Computed values

[LAK ΔSCF on r²SCAN geometries] low-density amorphous InGaZnO₄ (5.24 g/cm³), Ga atom (neighbours O at 1.82, 1.84 and 1.87 Å; H at 1.61 Å; nearest metal Ga at 3.04 Å; 1.61 Å from the defect) at an O vacancy holding two H (charge 0; as two H on metals; the missing O was bonded to 2 In and 1 Ga; nearest metals Ga at 1.8 Å, In at 2.3 Å, In at 2.4 Å, Ga at 3.2 Å and Ga at 3.4 Å) (remark: not checked against measurements; a learned potential made the glass): core-level Ga 2p binding-energy shift (relative to its element's mean in the defect-free film) = 0.22 eV